DFT results

Task: estimate the transition-state theory on optB88-vdW//r2SCAN+rVV10 result for the reaction Hf(NMe2)4 → HfC8H24N4(H)* (in which the surface's O-H bond parts, with what it took from the surface in brackets; Hf(NMe2)4 = tetrakis(dimethylamido)hafnium) at a full inhibitor layer of 1-hexyne (bound by BuCCH + OH* → C6H9* + H2O; 5.0 per nm²) on amorphous HfO2 with 6.7 OH per 100 Å² of surface (1.19 nm² slab cell, gas phase at 10 Pa) (remark: not checked against measurements; a higher saddle may lie on the way; a product has no bond to the surface, and might desorb; an unconfirmed saddle; one patch of a glass that a learned potential made; the inhibitors move aside, over an unknown barrier; the product can fall back, so it assumes a further step that takes 1 s; with estimated vibrations).
Answer: common logarithm of the net per-site reaction rate in s⁻¹ at 150 °C, competition from other reactions ignored -41.6, common logarithm of the net per-site reaction rate in s⁻¹ at 250 °C, competition from other reactions ignored -37.7 and common logarithm of the net per-site reaction rate in s⁻¹ at 350 °C, competition from other reactions ignored -35.0